Calculated properties

| Formula | Space group | System | Functional | Remark | Result |
|---|---|---|---|---|---|
| amorphous InGaZnO4 of low density (4.75 g/cm³) | - | In atom (neighbours O at 1.99, 2.15, 2.16 and 2.26 Å; H at 1.84 Å; nearest metal Ga at 3.01 Å; 1.84 Å from the defect) at an O vacancy holding one H (charge 0; as H on metal; the missing O was bonded to 2 In and 1 Zn; nearest metals In at 2.1 Å, Zn at 2.5 Å, In at 2.5 Å, Zn at 2.6 Å and Zn at 3.7 Å) | LAK on r²SCAN geometries | not checked against measurements; a learned potential made the glass; the isotropic part lacks core polarization; this form is never the stable one in HSE06 | isotropic ¹¹⁵In hyperfine coupling 112 MHz; principal ¹¹⁵In hyperfine value (smallest in size) 105 MHz; principal ¹¹⁵In hyperfine value (middle in size) 107 MHz; principal ¹¹⁵In hyperfine value (largest in size) 124 MHz |
| amorphous In-Ga oxide (In:Ga = 1:2) | - | O atom (bonded to 1 In and 2 Ga at 1.86 to 2.25 Å), defect-free, quenched sample 6 | DFT-r2SCAN | such values missed their lab check; a learned potential made the glass | quadrupole coupling C_Q of ¹⁷O 6.01 MHz; field-gradient asymmetry η 0.20 |
| exit-channel complex of the protolysis CrO$_{2}$Cl$_{2}$(g) + N$_{2}$H$_{4}$(g) → CrO$_{2}$(NH$_{2}$NH)Cl(g) + HCl(g) | - | singlet | PBE0-D3(BJ)//ωB97X-D3(BJ) | not checked against measurements; spin-contaminated | enthalpy at 298 K relative to the separated reactants -69.3 kJ/mol |
| amorphous In-Ga-O with In:Ga = 1:5 | - | O atom (bonded to 1 In and 2 Ga; 3.77 Å from the defect) at an O vacancy (charge 0; the missing O was bonded to 1 In and 2 Ga; nearest metals In at 1.4 Å, Ga at 1.5 Å, Ga at 2.5 Å, In at 3.4 Å and Ga at 3.6 Å) | DFT-r2SCAN | such values missed their lab check; a learned potential made the glass | quadrupole coupling C_Q of ¹⁷O 4.44 MHz; field-gradient asymmetry η 0.05 |
| Zn on Si's site near the interface of pseudomorphic Si0.75Ge0.25 on Si(001) | - | 2.0 Å into the Si0.75Ge0.25 from interface 1, at a site bonded to 4 Si | DFT-HSE06 | one site in one model; shallow levels aren't counted | stable charge with the Fermi level at the VBM of Si0.75Ge0.25 0.00 e; stable charge with the Fermi level at the CBM of Si0.75Ge0.25 -2 e |
| α-AlF$_{3}$(01$\bar{1}$2), five-coordinated site | - | ligand transfer F* + SiBr4 → Br* + SiFBr3, which hands Br to a top Al atom (originally bonded to 5 F), 1.92 nm² cell | HSE06-D3(BJ)//r²SCAN+rVV10 | not checked against measurements; the ligand ends on another atom | reaction energy (from the most strongly bound state found to the separated products) 1.04 eV |
| amorphous In-Zn oxide (In:Zn = 1:2) | - | Zn atom (bonded to 4 O at 1.94 to 2.02 Å), defect-free, quenched sample 6 | HSE06 on r²SCAN geometries | such values missed their lab check; a learned potential made the glass; the sign means little, as η is near 1 | quadrupole coupling C_Q of ⁶⁷Zn -22.0 MHz |
| Ge(100)(2×1) with 0.5 ML OH and 0.5 ML H paired on each dimer, with OH confined to one side of the row | - | C atom (in CHO; bonded to H and O, and to O of the surface) of reacted CO (turned into CHO2 (with OH from the slab, on Ge)), coverage 0.78 per nm² | HSE06 ΔSCF on r²SCAN+rVV10 geometries | not checked against measurements; other products may be lower; less sure, as electrons probably drifted into a level that the hole pulls down | core-level C 1s binding-energy shift (relative to C bonded to O in gaseous CO) -3.39 eV |
| low-cristobalite SiO$_{2}$(101) (single-silanol coverage: 4.9 nm⁻²) | - | loss peak (mostly the antisymmetric Si-O stretch of O bonded to two Si) in the infrared difference spectrum (after less before, reacting groups only, field normal to the surface, 20 cm-1 line width) of the step O-SiMe3* + AlCl3 → O-AlCl2* + SiMe3Cl (earlier: SiMe3(NMe2) binds at O-H and loses NMe2 as HNMe2), 1.6 nm² cell | r²SCAN+rVV10 | not checked against measurements; the product may have lower forms | infrared intensity lost (per cell, as that of one line of the same height) 410 km/mol |
| hafnium zirconate (HfZrO$_{4}$) | Pc | Mn$_{\mathrm{Hf}}$ defect, polar orthorhombic phase, Hf and Zr in alternate (001) planes, charge -1, spin 2, about C1 symmetry, nucleus: O with 2 Zr at 2.07 to 2.17 Å, 1 Hf at 2.15 Å and 1 Mn at 2.44 Å, 2.44 Å from the atom with the most spin | DFT-HSE06 | - | principal ¹⁷O hyperfine value (smallest in size) -4.73 MHz; principal ¹⁷O hyperfine value (middle in size) -4.85 MHz; principal ¹⁷O hyperfine value (largest in size) -9.92 MHz; core-polarization part of the isotropic ¹⁷O hyperfine coupling 0.95 MHz |
| Ru(acac)3* → Ru(acac)2* + acac* on NH-modified Ru(10$\bar{1}$5) (NH coverage 5.9 nm⁻²) | - | 1.69 nm² cell, acac: acetylacetonate | rev-vdW-DF2 | this method missed its lab check on clean surfaces' barriers; the layer rearranges into a higher form than its reference, and a lower one may exist; the search may have missed a lower arrangement of the layer; the clean surface was searched harder than the layer | energy of the transition state less that on the clean surface, both relative to the gas 2.78 eV |
| rhodium monosilicide (RhSi) | P2$_{1}$3 | B20 structure, in tension along [100], other stresses relaxed | DFT-r2SCAN | - | transverse strain (perpendicular to the load and to [010], at 1% tensile strain) -0.3 %; transverse strain (perpendicular to the load and to [010], at 2.5% tensile strain) -0.8 %; transverse strain (perpendicular to the load and to [010], at 3.8% tensile strain) -1.2 %; transverse strain (perpendicular to the load and to [010], at 4.4% tensile strain) -1.4 %; transverse strain (perpendicular to the load and to [010], at 5% tensile strain) -1.6 %; transverse strain (perpendicular to the load and to [010], at 5.4% tensile strain) -1.7 % |
| N-doped diamond (Fd-3m) with [N] = 5.5×10²¹ cm⁻³ (3.12 at.% on C sites) | - | periodic array of neutral dopants, at the undoped r2SCAN lattice, site symmetry 3m, no spin-orbit coupling | HSE06 on r²SCAN geometries | not checked against measurements | magnetic moment per dopant 1 μB; magnetic moment on N 0.18 μB; magnetic moment on N's neighbors 0.40 μB |
| adsorbate-free Mo(110) | - | band of the antisymmetric W-F stretch of F bonded to Mo and W (2 modes per cell) at the reacting site before the step WF5* → WF4* + F* (earlier: WF6 dissociates at its bond to F), 1.1 nm² cell | rev-vdW-DF2 | not checked against measurements | infrared intensity (per cell, field normal to the surface) 0.2 km/mol |
| clean TiN(100) surface | - | F atom (bonded to C, and to Ti of the surface; one of 2 alike) of intact adsorbed hexafluorobutadiene, coverage 0.86 per nm² | RPBE ΔSCF on r²SCAN+rVV10 geometries | not checked against measurements; partly dissociated, with a bond stretched by over 18%; at best metastable, as a reacted form is lower | core-level F 1s binding-energy shift (relative to F bonded to C in gaseous C4F6, which has several such atoms, after adding the adsorbate-free surface's work function) -6.61 eV |
| CdF2(111) | - | reaction Cd* + F* + HNMe2(g) → Cd(NMe2)* + HF(g) at a top Cd atom (originally bonded to 7 F), 1.50 nm² cell | ωB97M-V//r²SCAN+rVV10 | not checked against measurements; a state may be metastable | reaction energy of the ligand's uptake 1.04 eV |
| C_S in freestanding 1L WS$_{2}$ (2H phase, biaxial strain ε = −2%) | - | - | r²SCAN+rVV10 | not checked against measurements | formation energy when neutral (from graphite and α-S) 3.81 eV |
| glassy WO$_{3}$ | - | reaction W-O + H2 → W-H + H-O of one molecule with one W-O bond, at the bond with the lowest transition state found | r²SCAN on r²SCAN+rVV10 geometries | barely checked against measurements; a learned potential made the glass; its cells are open ones, with large voids; probably about 0.2 eV too low, to judge by coupled cluster on molecules; the search is unsure in glasses with a metal; reducing the cations instead may be far more favourable; the attacked bond doesn't fully break | activation barrier (from the molecule's lowest state beside the bond) 1.42 eV |
| Mo_i in amorphous As$_{2}$Se$_{3}$ | - | charge +3, Fermi level at mid-gap, mean over cells' lowest sites | PBEsol on r²SCAN geometries | not checked against measurements; a learned potential made the glass; the guest binds to a flaw of the glass in some cells | solution energy (against bulk Mo) 1.05 eV; solution energy (against a free Mo atom) -6.07 eV |
| α-gallium mononitride | - | Zn$_{\mathrm{Ga}}$-Si$_{\mathrm{Ga}}$, charge 0, atom: Zn with 4 N at 2.00 to 2.10 Å, part of the defect | r²SCAN ΔSCF | such values missed their lab check, which had only other elements | core-level Zn 2p binding-energy shift (relative to Zn on Ga's site at charge -1) 0.56 eV; initial-state part of the Zn 2p shift (relative to Zn on Ga's site at charge -1) 0.54 eV; final-state (screening) part of the Zn 2p shift (relative to Zn on Ga's site at charge -1) 0.02 eV |
| gas-phase ligand exchange Hf(N(CH3)2)3Cp + Al(CH3)3 → Hf(N(CH3)2)2(CH3)Cp + Al(N(CH3)2)(CH3)2 | - | - | ωB97M-V//ωB97X-D3(BJ) | not checked against measurements; the saddle lies below the separated products; part of the path wasn't followed, so the barrier may be higher | transition-state enthalpy at 298 K (relative to the separated reactants, singlet path) -24.6 kJ/mol |
| reaction Cr(CO)$_{4}$(PF$_{3}$)(g) + e⁻ → Cr(CO)$_{3}$(PF$_{3}$)⁺(g) + CO(g) + 2e⁻ | - | - | r²SCAN-D4//ωB97X-D3(BJ) | not checked against measurements; a ground state's spin is unsure | thermochemical threshold energy at 0 K 9.52 eV |
| polar Pca2₁ phase of Hf$_{0.25}$Zr$_{0.75}$O$_{2}$ with 6.25 cat.% Mg and compensating vacancies on 3.12% of O sites | - | stress-free, one quasi-random Zr23Hf7Mg2O62 cell | DFT (LDA) | not checked against measurements | Hill bulk modulus 215 GPa; Hill shear modulus 95 GPa |
| wolfram (W) | Im$\bar{3}$m | Zr_W at a ⟨100⟩-type edge dislocation, Burgers vector ⟨100⟩, line along ⟨011⟩, glide plane (011), one defect per 8.9 Å of line | DFT-PBEsol | the same calculation in r2SCAN missed its lab check | binding energy to the dislocation (positive if they attract) 1.46 eV |
| amorphous In-Ga-Zn oxide (In:Ga:Zn = 5:1:3) | - | In atom (bonded to 5 O; 3.83 Å from the defect) at interstitial H (charge -1; as a hydroxyl; nearest metals Zn at 2.6 Å, In at 2.6 Å, Ga at 2.6 Å, Zn at 2.6 Å and Ga at 2.7 Å) | DFT-r2SCAN | such values missed their lab check, which had only other elements; a learned potential made the glass; it may ionize in a larger cell; metals trap two of the electrons, and in HSE06 such forms are almost never as stable as charge +1; includes a lasting rearrangement of the glass | quadrupole coupling C_Q of ¹¹⁵In 257 MHz; field-gradient asymmetry η 0.18 |
| fluorinated α-Al2O3(0001), with 15.3 F per nm² | - | top Al atom (originally bonded to 3 O and 3 F) carrying 3 SCH3 (the surface has 3 F fewer), 1.37 nm² cell | r²SCAN+rVV10 | - | Bader charge of the Al atom 2.42 e; total Bader charge of the ligands -2.25 e; outward displacement of the Al atom 2.44 Å; length of the Al atom's shortest bond to the surface 1.72 Å; number of the Al atom's remaining bonds to the surface 1 |
| O adsorbed on clean GaAs(110), coverage 8.9 nm⁻² | - | 1.35 nm² cell | r²SCAN+rVV10 | a rebuilt layer, which a real surface needn't reach; from a provisional projection | mean ICOHP of the intact back bonds to As before the modification (surface Ga bonded to 1 O of the added atoms) -4.97 eV; mean ICOHP of the intact back bonds to As after the modification (surface Ga bonded to 1 O of the added atoms) -5.10 eV |
| InAlP2 | P-4m2 | Ge on P's site | DFT-HSE06 | not checked against measurements | highest stable charge 1 e; lowest stable charge -1 e |
| F-covered Rh(100) surface (atomic F adlayer) | - | 1.16 nm² cell | optB88-vdW//rev-vdW-DF2 | - | mean formation energy per adsorbate (17.2 per nm², against F2(g)) -2.18 eV; mean formation energy per adsorbate (18.1 per nm², against F2(g)) -2.05 eV |
| amorphous In-Zn-O with In:Zn = 5:1 | - | In atom (bonded to 6 O; 3.44 Å from the defect) at an O vacancy holding one H (charge +1; as H on metal; the missing O was bonded to 3 In and 1 Zn; nearest metals In at 2.1 Å, In at 2.2 Å, In at 2.6 Å, Zn at 3.3 Å and In at 3.4 Å) | DFT-r2SCAN | such values missed their lab check, which had only other elements; a learned potential made the glass | quadrupole coupling C_Q of ¹¹⁵In 270 MHz; field-gradient asymmetry η 0.67 |
| Al transport along the Σ9 (114) symmetric [1$\bar{1}$0]-tilt grain boundary in face-centered cubic Cu | - | - | RPBE | the same calculation in r2SCAN missed its lab check | migration barrier of the pair of substitutional Al and a vacancy on Cu sites (along [1-10]) 0.53 eV; migration barrier of the pair of substitutional Al and a vacancy on Cu sites (along [22-1]) 0.61 eV; migration barrier of the Al interstitial or interstitialcy (along [1-10]) 0.42 eV |
| In_P near the Al$_{2}$O$_{3}$/In-terminated InP(001) interface | - | 7.8 Å into the InP from interface 2, the lower cation-terminated (001) face of InP against Al2O3, at a site bonded to 4 In | DFT-HSE06 | one site in one model; this method missed its lab check | vertical level above valence band of InP (charge 0 to -1) 1.21 eV; relaxation energy after the vertical transition (charge 0 to -1) 0.27 eV; vertical level above valence band of InP (charge -1 to 0) 0.70 eV; relaxation energy after the vertical transition (charge -1 to 0) 0.24 eV; mass-weighted displacement ΔQ between the charge states (0/-1) 3.5 amu^½ Å |